Calculated properties

RuNi2Cu2(11-20) (R-3m), slab thickness = 7.7 Å / WC / E_vac − E_F: 4.4 eV